Computed values

Compound; Symmetry; Case; Method; Remark; Result; experiment
W3Fe5; P4/mmm; at 4.5 GPa; EAM (force field); -; minimum optical phonon frequency ω_min at the Γ point (imaginary modes negative) 78.48 cm⁻¹; -
CaPd2P2; #123; -; DFT (LDA); -; cell volume per atom 16.1 Å^3/atom; -
ordered Sn0.4Ge0.6S0.4Se0.6; #160; at 2 gigapascals; DFT-HSE06; -; calculated lowest direct band-gap energy E_dir 0.372 eV; -
MgCu4P2; #136; -; DFT-HSE06; -; cell volume per atom 13.9 Å^3/atom; -
TaTi3Au2; #38; -; DFT-HSE06; -; E_form -0.25 eV/atom; -
Ti3C2N; #164; keeping the Zr3C2N lattice; DFT-PBEsol; -; "electronic density of states near the Fermi level (within about 0.2 eV) 0.305 states/eV per atom; direction-averaged ωp 4.064 eV; in-plane Drude plasma frequency 4.431 eV; bare c-axis plasma frequency ωp,c 3.207 eV; directionally averaged resistivity–mean free path product 15.45 10⁻¹⁶ Ω m²; basal-plane resistivity scaling figure of merit (ρ0λ) 13.05 10⁻¹⁶ Ω m²"; -
MgCaZn3O5; Imm2; -; DFT-HSE06; doubtful: it includes the strain energy of another functional's geometry; E_form -1.98 eV/atom; -
orthorhombic SnS; #62; at 1 gigapascals; DFT-HSE06; -; calculated lowest direct band-gap energy E_dir 1.499 eV; SnS (orthorhombic, Pnma) at ambient pressure: smallest direct gap 1.3 eV
Au2CdI4; #111; -; DFT-HSE06; -; cell volume per atom 38.0 Å^3/atom; -
A15 Nb3Sb; -; (110) plane strained biaxially by -1.2%; DFT-r2SCAN; -; "electronic density of states near the Fermi level (within about 0.2 eV) 0.527 states/eV per atom; elastic strain energy 5.222 meV atom⁻¹; mean in-plane stress (negative in compression) -3.857 GPa"; -
Hf2MoSb; #123; -; DFT-PBEsol; -; room-temperature resistivity 29.6 μΩ cm; -
LiAlSiO4; #82; -; vdW-DF-cx; -; electron band mass 0.48 m_e; -